| formula | space group | method | magnetic moment per atom [Bohr magnetons per atom] |
|---|---|---|---|
| orthorhombic Ba2ThO4 | No. 55 | PBEsol | 0.00 |